Task: estimate the hybrid DFT (HSE06) result for substitutional Bi on the In site (Bi(In)) in wolframite NbInO4 (1 in 4).
Answer: substitution energy 1.60 eV

Task: estimate the DFT (r2SCAN) result for substitutional S on the O site (S(O)) (site 1 of 3) in gamma-Ti3O5 [C2/c] (1 in 20).
Answer: substitution energy 4.27 eV

Q: What does DFT (r2SCAN) give for substitutional Ge on the Al site (Ge(Al)) (13-fold site) in tetragonal Al4CuCo3 [P4/mmm] (1 in 16) (remark: doubtful: the cells may be in different spin or electronic states, so their differences needn't come from the stated change)?
A: The substitution energy is 0.92 eV.

Task: estimate the DFT (r2SCAN) result for Cl substituting for At (site 1 of 2) in LaFAt2 [R3m] (1 in 14) (remark: doubtful: it includes the strain energy of another functional's geometry).
Answer: substitution energy -1.22 eV

Q: What does DFT (r2SCAN) give for Al substituting for Ge (site 3 of 7) in Ge7C [Pm] (1 in 28)?
A: The substitution energy is -0.26 eV.

Task: estimate the DFT (r2SCAN) result for Fe substituting for Cr in Ta3Mo4Cr [P4/mmm] (1 in 4).
Answer: substitution energy 0.23 eV

Task: estimate the HSE06+D3(BJ) result for substitutional Bi on the Pt site (Bi(Pt)) (site 1 of 2) in trigonal Pt4TiSe10 [P-3m1] (1 in 12) (remark: doubtful: it includes the strain energy of another functional's geometry).
Answer: substitution energy 1.64 eV

Q: What does hybrid DFT (HSE06) give for substitutional Cu on the Pt site (Cu(Pt)) (site 1 of 3) in orthorhombic GaZn3Pt4Sr2 [C222] (1 in 12)?
A: The substitution energy is 1.47 eV.